First-principles data

zinc blende AlAs (F-43m), Ni at an interstitial site, neutral charge state
functional: HSE06
nickel–arsenic distance for the 3 closest arsenic neighbors: 2.38 Å
nickel–aluminum distance for the 3 closest aluminum neighbors: 2.44 Å